Simulation summary

formula & system & theory & remark & desorption energy of both gaseous products [eV] \\
\hline
α-cristobalite SiO2(101) with 4.9 single silanols per nm² & etch step (*O)SnF3 + HF(g) + H2O(g) → *OH + H2O(g) + SnF4(g) (HF breaking the last Sn-O back bond, with H2O as the proton's relay; once the site has reacted with 2 HF; Sn in place of the reacting Si atom; the site also has a dative bond to *OH), 1.63 nm² cell & rev-vdW-DF2//r²SCAN+rVV10 & not checked against measurements; a better way to the gas may need less; other bonds change too & 1.99 \\